Within GAM, a neutral vacancy on the Ti sublattice in tetragonal AlCo₅NbTi (space group #123) (32-atom cell, μi = μi(pure element)) (remark: doubtful: it includes the strain energy of another functional's geometry) is found to have a formation energy of 3.35 eV.

A neutral vacancy on the Ti sublattice in rhombohedral P₂S₆Ti (space group #146) (36-atom cell, μi = μi(pure element)) was studied in HSE06+D3(BJ) (remark: doubtful: it includes the strain energy of another functional's geometry), where its formation energy equals 9.42 eV.

Within r2SCAN, a neutral vacancy on the Ni sublattice in cubic NiSn₂ (space group #225) (Ni-rich environment, 24 atoms per supercell) is found to have a formation energy of 0.93 eV.

A neutral vacancy on the Cl sublattice (site 1 of 2) in rhombohedral AgCl₆Na₂Pb (space group #146) (30-atom cell, μi = μi(pure element)) was studied in LDA (remark: doubtful: it includes the strain energy of another functional's geometry), where its formation energy equals 1.25 eV.